Q: What does r²SCAN give for tetragonal AuFe4Nb5 (space group P4/mmm, No. 123) (remark: doubtful)?
A: The magnetic moment is 0.5 μB per atom.